DFT results

## Zr2VCo3 in R-3m, no. 166
PET-OMat-S (machine-learned potential) results
G_VRH: 70.49 GPa
Young's modulus (Voigt–Reuss–Hill average): 184.8 GPa
elastic tensor component C11: 274.9 GPa
elastic tensor component C12: 81.62 GPa
elastic tensor component C13: 120.3 GPa
elastic tensor component C33: 272.6 GPa

## VHfTaC3 in I4mm, (100) surface, 7.8 Å film
HISS+SOC results
work function Φ: 3.89 eV

## Zr5Te4 in I4/m, no. 87, boron incorporated on the tellurium sublattice (B_{Te}), 1 out of 12
r²SCAN results
energy of substitution: 2.77 eV

## NiSe in R-3m, no. 166, copper incorporated on the nickel sublattice (Cu_{Ni}), 1 out of 14
r²SCAN results
remark: doubtful: it includes the strain energy of another functional's geometry
energy of substitution: 0.32 eV

## InNiSb in F-43m, no. 216, (1 1 0) surface plane, 10.9 Å thick film
HSE results
calculated band gap E_g: 0.00 eV

## YPd2Sn in Fm-3m, (110) surface, 7.1 Å film
WC results
near-Fermi-level density of states (DOS, window half-width ≈ 0.2 eV): 0.387 states/eV per atom

## Mg2YIn3 in Cmmm
GGA-PBEsol results
near-Fermi-level density of states (DOS, window half-width ≈ 0.2 eV): 0.424 states/eV per atom
G_VRH: 34.98 GPa
Young's modulus (Voigt–Reuss–Hill average): 86.76 GPa
Poisson's ratio (Voigt–Reuss–Hill average): 0.240
polycrystalline P-wave velocity: 4.199 km s⁻¹
S-wave velocity of the polycrystalline material: 2.455 km s⁻¹

## LaO2 in Immm, no. 71, zirconium incorporated on the lanthanum sublattice (Zr_{La}), 1 out of 10
AM05 results
net spin magnetization integrated over the cell: 1 μ_B
largest single-site spin moment (m_max): 0.275 μ_B